DFT results

Cs2InBiI6 (No. 225), +3% biaxial strain parallel to (111); HSE06 hybrid DFT; theoretical minimum direct band gap 1.158 eV; strain-induced change in total energy 3.652 meV per atom; average in-plane stress (σxx + σyy)/2 (tensile > 0) 0.371 GPa
Hf8Cr (I4/mmm), on the lattice of Nb8Cr; mBEEF; N(E) within ~0.2 eV of EF 1.316 states/eV per atom